Simulation summary

Crystal & Symmetry & Case & Theory & Remark & Result \\
\hline
chromium diarsenide & Cmc2$_1$, no. 36 & (010) surface plane, 5.7 Å thick & LDA & - & maximum local spin moment 2.334 μ_B \\
Pd$_2$Ni & I4/mmm, no. 139 & v$_\text{Pd}^{0}$, supercell size: 27 atoms & r²SCAN & doubtful: the cells may be in different spin or electronic states, so their differences needn't come from the stated change & electronic density of states near the Fermi level (within about 0.4 eV) 0.823 states/eV per atom; spin polarization around the Fermi energy -55.70 %; maximum local spin moment 1.181 μ_B \\